MACE-MPA-0 (machine-learned potential) run on BaSrBi₂O₂Te₃ (Cm) finished: incompressibility = 28 GPa